DFT results

Formula  Symmetry  Case  Theory  Remark  ω_max(Γ) [cm^-1]
MgGa2Ge  P4/mmm  -  HSE06  without LO-TO splitting  222
Sr2GeO4  P21/c  -  r²SCAN+D3(BJ)  without LO-TO splitting  806
La3RuZn2  P4/mmm  (001) in-plane biaxial strain of -1.6%  HISS  without LO-TO splitting  145
Ca4Au4AsP3  Imm2  -  PET-OMat-S (machine-learned potential)  without LO-TO splitting  298